Task: estimate the GW (G0W0@PBE) result for trigonal BGaP2 (P3m1, #156) (+3% biaxial strain parallel to (0001), zero out-of-plane strain).
Answer: calculated direct band gap 1.498 eV

In experiments on MgB2 (P6/mmm), the resistivity is 10 μΩ cm (AlB2 type, 300 K, clean sample).
Q: What does r2SCAN meta-GGA give for AlB2-type MgB2 (P6/mmm)?
A: The electron-phonon resistivity at 300 K is 6.6 μΩ cm.

Task: estimate the DFT (PBEsol) result for tetragonal TiSiO4 (titanium orthosilicate) (I-4m2, #119).
Answer: compression modulus 218 GPa

Q: What does r2SCAN meta-GGA give for cubic HfRh3 (Pm-3m, #221)?
A: The electron-phonon mass enhancement parameter λ is 0.373 and the mean free path of electrons at room temperature is 7.941 nm.